First-principles data

Task: estimate the PBE0-D3(BJ)/SMD//B3LYP-D4 result for the aqueous cleavage of the Ge-Se bond of GeH2(OH)-SeGeH3 (a cluster model of GeSe) by HF (3 further explicit waters, etchant at 1 mol/L, associative path) (remark: this method missed its lab check).
Answer: complexation free energy at 25 °C (reactant complex minus separated reactants) 14.7 kJ/mol, Gibbs energy change at 25 °C on going from the separated reactants to transition state 1 (Ge-F formation accompanied by 2 H transfers) 52.5 kJ/mol, Gibbs free energy of the intermediate (adduct) relative to the separated reactants at 25 °C 50.6 kJ/mol, G_rel(TS2) at 25 °C (Ge–Se bond rupture, isolated reactants = 0) 63.9 kJ/mol and G(product complex) − G(separated reactants) at 25 °C 46.7 kJ/mol

Task: estimate the optB88-vdW//rev-vdW-DF2 result for the reaction MoN(PF3)* → MoN* + PF3* on Mo/N-terminated β-Mo2N(001) (remark: the same calculation in rev-vdW-DF2 missed its lab check; a ligand is bound by another atom than usual; no saddle was found on the path).
Answer: barrier along the proposed path, relative to the adsorbed reactant 0.36 eV

Q: What does DD-PBE0 on HSE06 geometries give for Bi on Y's site in cubic Y2O3 (space group Ia-3) (charge -1, spin 1/2, on the Y site with 6 O at a mean 2.28 Å, about C3 symmetry, nucleus: Y with 6 O at 2.24 to 2.34 Å, 3.74 Å from the atom with the most spin, mean of 3 alike) (remark: this charge is never the stable one; the isotropic part lacks core polarization)?
A: The A_iso(⁸⁹Y) is -0.69 MHz and the axial component b of the ⁸⁹Y hyperfine tensor (where A∥ = a + 2b) is -0.59 MHz.

Task: estimate the LC-ωPBE-D3(BJ)/SMD//B3LYP-D4 result for the attack of HF(aq) that breaks the Si–N bond of Si(NH₂)₃-NH₂ (a cluster representing silicon nitride) (2 additional explicit water molecules, 1 M etchant, associative mechanism) (remark: this method missed its lab check; ωB97M-V's Si-N barriers are far below those from measured etch rates).
Answer: activation free energy at 25 °C (largest rise from the reactants or any earlier minimum) 20.6 kJ/mol and log10(k_Eyring/s⁻¹) per bond at 25 °C with 1 mol/L etchant 9.2

Q: What does transition-state theory on RPBE//r²SCAN+rVV10 give for the reaction O-GaCl2* + H2O → O-GaCl(OH)* + HCl (co-reactant's ligand exchange; following O-H* + GaCl3 → O-GaCl2* + HCl; the grafted Ga is bonded to one O and one OH of the surface) on hydroxylated bixbyite In₂O₃(111) with 3.4 bridging OH/nm² (A = 1.78 nm² per surface cell) (remark: r2SCAN+rVV10 missed its lab check on barriers; a lower path may exist; the barrier may be largely the molecule's release from another site; the products lie above the transition state)?
A: The log10 of the reaction rate per free site in s⁻¹ from the gas at 1 Torr and 200 °C is -2.3, the log10 of the reaction rate per free site in s⁻¹ from the gas at 1 Torr and 300 °C is -1.3, the log10 of the reaction rate per free site in s⁻¹ from the gas at 1 Torr and 400 °C is -0.6, the log10(k/s⁻¹) from the adsorbed state at 100 °C is 2.1, the log10(k/s⁻¹) from the adsorbed state at 200 °C is 4.7 and the log10(k/s⁻¹) from the adsorbed state at 300 °C is 6.3.

Task: estimate the HSE06 on r²SCAN geometries result for a Ga atom (bonded to 4 O; 3.77 Å from the defect) at interstitial H (charge -1; as H on metal; nearest metals Ga at 1.5 Å, Ga at 2.5 Å, Ga at 3.0 Å, Ga at 3.1 Å and Ga at 3.3 Å) in indium gallium oxide (amorphous, 1 In per 2 Ga) (remark: such values missed their lab check; a learned potential made the glass; usually not the lowest form at this charge).
Answer: ⁷¹Ga quadrupole coupling constant (C_Q) -28.5 MHz

Q: What does ωB97M-V//ωB97X-D3(BJ) give for gaseous Co(CH3N(CH3)NH)Cl?
A: The doublet–quartet energy difference E(doublet) − E(quartet) is 30.4 kJ/mol.

Task: estimate the r²SCAN+rVV10 result for the reaction O-Y(MeCp)2* + O3 → O-Y(MeCp)(MeCpO3)* (oxidant's insertion; following O-H* + Y(MeCp)3 → O-Y(MeCp)2* + MeCpH; the grafted Y is bonded to one O and one OH of the surface) on α-cristobalite SiO₂(101) with 4.9 single Si-OH groups per nm² (A = 1.63 nm² per surface cell) (remark: an electron probably moves on adsorption; its electronic state is in doubt; the surface has already gained unpaired spins).
Answer: zero-point vibrational contribution to the activation energy out of the adsorbed precursor state 0.04 eV and ZPE contribution to the adsorption energy of the precursor state before reaction 0.02 eV

Task: estimate the DFT (LDA) result for a bilayer of α-In2Se3-type Ga2Te3 (fourfold side up) on α-In2Se3-type Ga2Te3 (fourfold side down) in AbBcA CaBbC stacking (stacking listed bottom to top, anions in uppercase) (remark: not checked against measurements; rough, as the gap is nearly or fully closed; a layer's own planes slip at some shifts, so it may keep its form only by symmetry; a layer's own planes begin to slip between the stable stackings).
Answer: energy of this stacking minus that of AbBcA BcAaB stacking 28.17 meV per unit cell

Q: What does DFT-r2SCAN give for Zr_Ga-V_Ga in β-gallia (space group C2/m, #12) (charge state -2, at the Ga site coordinated by 4 O at 1.84–1.87 Å) (remark: such values missed their lab check)?
A: The O 1s EB(defective) − EB(pristine) in the initial-state picture for an atom 2.0 Å from the defect centre is -1.09 eV, the initial-state O 1s core-level binding energy shift relative to the pristine crystal, averaged over 2 atoms at 2.1 Å from the defect center (lower value of 2 inequivalent site types at that distance) is -1.06 eV, the mean O 1s BE shift vs. defect-free bulk in the initial-state approximation (3 atoms 2.1 Å from the defect centre, higher-valued of 2 groups at this distance) is -1.03 eV and the O 1s ΔBE (initial state, defective minus perfect crystal, 2-atom average at 3.8 Å from the defect center) is -1.95 eV.

Q: What does DFT-PBEsol give for interstitial Fe in rutile GeO2 (space group P42/mnm) (in the lowest form on its migration path) (remark: not checked against measurements)?
A: The relaxation volume ΔV_rel of the +2 charge state, Fermi energy at the valence band edge is 13.7 Å3 and the relaxation volume in charge state +2 with the Fermi level at the conduction band minimum is 30.2 Å3.

Task: estimate the RPBE on rescaled r²SCAN geometries result for a free-standing 0.21 nm thick (110) film of PtAl2 (space group Fm-3m) (1 atomic layer) (remark: not checked against measurements).
Answer: energy per atom relative to the bulk crystal at 0 K 1.263 eV per atom and surface excess energy based on nominal area at 0 K 1.20 J m⁻²